Task: estimate the optPBE-vdW result for CrB-type yttrium monosilicide.
Answer: lowest optical-branch frequency at the BZ center (negative for an imaginary mode) 143.0 cm⁻¹

Task: estimate the HSE06 result for LuP2O4Cl (#123).
Answer: calculated E_gap 0.6 eV

Q: What does PBEsol give for ordered Mg0.5Cd0.5S (#156) (-3% uniaxial strain along [1-100], other dimensions held) (remark: without LO-TO splitting)?
A: The ω_max(Γ) is 348 cm⁻¹.

Task: estimate the MS1 result for ZrCuPdAl (#216) (remark: doubtful: it includes the strain energy of another functional's geometry).
Answer: formation energy from the elements -0.7 eV/atom

Task: estimate the r2SCAN+D3(BJ)-ATM result for BaSnSb2O8 (#164).
Answer: mean atomic volume 18 Å³/atom

Task: estimate the DD-RSH-CAM result for potassium dichloroiodate (#194).
Answer: calculated minimum direct energy gap 5.411 eV

Task: estimate the rVV10 result for Sn2PtSe6 (#162) (+1.5% biaxial strain in the (0001) plane) (remark: without LO-TO splitting).
Answer: ω_max(Γ) 206 cm⁻¹

Q: What does PBEsol give for Ba2ZnSn (#225)?
A: The lowest optical-branch frequency at the BZ center (negative for an imaginary mode) is 60.08 cm⁻¹.